Compound; Space group; Case; Functional; Remark; Result
Zr2AsP3S12; Pm; -; DFT-PBEsol; doubtful; hole mass (harmonic mean over directions) 0.844 m_e
Ga2Sc4YN7; Cm; -; DFT-PBEsol; -; hole mass (harmonic mean over directions) 0.660 m_e
AlGa3In2As5P; P1; -; DFT (LDA); -; "hole mass (harmonic mean over directions) 0.095 m_e; energy of mixing from In2Ga3AlAs6 and In2Ga3AlP6 in the C2 structure 2.567 meV/atom"
MgGeTi2O6; R3; -; DFT-r2SCAN; -; hole mass (harmonic mean over directions) 5.046 m_e
SnGeSi2O8; P1; -; mBJ; -; hole mass (harmonic mean over directions) 3.106 m_e
Al4NAs3; I-42m; -; DFT-r2SCAN; doubtful; hole mass (harmonic mean over directions) 0.582 m_e
Sn2CdMgO6; R3; -; DFT-PBEsol; -; "hole mass (harmonic mean over directions) 1.936 m_e; energy of mixing from MgSnO3 and CdSnO3 in the R32 structure -2.713 meV/atom"
ordered GeS0.2Te0.8; Cm; -; DFT-PBE; -; hole mass (harmonic mean over directions) 0.053 m_e
GaTe; R3m; sheet, 2 layers; PBE+D3(BJ); -; hole mass (harmonic mean over directions) 1.133 m_e
ordered Sc0.6In0.4N; Immm; -; DFT-PBE; -; hole mass (harmonic mean over directions) 0.446 m_e
Au2AgNaF8; I422; -; DFT (LDA); doubtful; hole mass (harmonic mean over directions) 5.933 m_e
CdCl2; R-3m; sheet, 3 layers; r2SCAN+D3(BJ); doubtful; hole mass (harmonic mean over directions) 4.479 m_e
InAlSnGeO6; R3; -; DFT-PBEsol; -; "hole mass (harmonic mean over directions) 1.489 m_e; energy of mixing from SnIn2GeO6 and SnAl2GeO6 in the R3 structure -22.05 meV/atom"
Al3In3SbAs4P; Cm; -; RPBE; -; "hole mass (harmonic mean over directions) 0.133 m_e; energy of mixing from In6SbAs4P and Al6SbAs4P in the Cm structure 4.409 meV/atom"
2H-molybdenum ditelluride; -; two-dimensional (2D) nanosheet, 2-layer stack; GLLB-SC; doubtful; hole mass (harmonic mean over directions) 0.665 m_e
ordered Al0.25Ga0.75F3; Im-3m; -; DFT-PBEsol; doubtful; hole mass (harmonic mean over directions) 3.237 m_e